r²SCAN run on strontium metaborate (SrB2O4) [Pbcn] finished: bulk modulus K = 76 GPa
r2SCAN+rVV10 run on MgBeTe2 [Pmc2_1] finished: bulk modulus K = 48 GPa
r²SCAN run on IST (In3SbTe2) [P-3m1] finished: bulk modulus K = 50 GPa
r²SCAN run on KLiTa4Te3 [P4/mmm] finished: bulk modulus K = 36 GPa
r²SCAN run on Mg4MnTaN6 [Fdd2] finished: bulk modulus K = 188 GPa
r²SCAN run on Nb2MnFe2Si [Cmcm] finished: bulk modulus K = 194 GPa
r²SCAN run on Mn2Fe7Si3 [P-1] finished: bulk modulus K = 123 GPa
DFT-LDA run on SrNiRhGa2 [P4/nmm] finished: bulk modulus K = 105 GPa
r2SCAN+rVV10 run on Th2CdZnAs2N2 [P2/m] finished: bulk modulus K = 101 GPa
r²SCAN run on TiTa3O6 [R-3] finished: bulk modulus K = 172 GPa
GGA-PBEsol run on CsRbSc4Hf6N12 [P2/m] finished: bulk modulus K = 174 GPa
r2SCAN+rVV10 run on NaPt2Al [Cmcm] finished: bulk modulus K = 120 GPa
r2SCAN+rVV10 run on Sm6Ge3Se14 [P3] finished: bulk modulus K = 63 GPa
r2SCAN+rVV10 run on silicon carbide (SiC) [R3m] finished: bulk modulus K = 230 GPa [measured: SiC (cubic, F-43m): bulk modulus 225 GPa]
r²SCAN run on hexagonal Y2Co17 finished: bulk modulus K = 152 GPa
r²SCAN run on KNb8O14 [P-3m1] finished: bulk modulus K = 211 GPa
r²SCAN run on Cd2SnO4 [Pbam] finished: bulk modulus K = 156 GPa
r²SCAN run on orthorhombic rhodium silicide finished: bulk modulus K = 212 GPa
r2SCAN+rVV10 run on In4SbAsP2 [I-4] finished: bulk modulus K = 61 GPa
r²SCAN run on Zr6PtCd [Pm-3] finished: bulk modulus K = 117 GPa
r²SCAN run on MgCoGa2 [Pnma] finished: bulk modulus K = 107 GPa
r²SCAN run on Ba3FeSi2O8 [C2/m] finished: bulk modulus K = 98 GPa
r²SCAN run on CrMn5RhIr5Pd [P4/mmm] finished: bulk modulus K = 208 GPa
r²SCAN run on Ni4IrN [Cmmm] finished: bulk modulus K = 226 GPa
r²SCAN run on Sc4W4C7 [R3m] finished: bulk modulus K = 211 GPa
r²SCAN run on Li8ThO6 [R-3] finished: bulk modulus K = 83 GPa
r2SCAN+U run on MgNi4O8 [R-3m] finished: bulk modulus K = 118 GPa
r²SCAN run on Sn6SiO8 [F-43m] finished: bulk modulus K = 42 GPa
r²SCAN run on Ca9In10Ge12O48 [F222] finished: bulk modulus K = 128 GPa
r²SCAN run on GdZr7O15F [P1] finished: bulk modulus K = 190 GPa
r2SCAN+rVV10 run on Mg2CdBe2Te5 [P2_1] finished: bulk modulus K = 47 GPa
r2SCAN+U run on Cs8Fe8SnSi15O48 [P1] finished: bulk modulus K = 39 GPa